Calculated properties

r²SCAN gives the (112) facet of GaNi2Si2 (I4/mmm, no. 139) (without spin polarization) a specific surface energy of 0.5 J m⁻².